Calculated properties

At the DFT (r2SCAN) level, Co6Pd2FeNi (space group Amm2) shows a near-Fermi-level density of states (DOS, window half-width ≈ 0.2 eV) of 0.774 states/eV per atom, a near-EF spin polarization of -63.25 % and a maximum site-projected spin moment of 3.123 Bohr magnetons.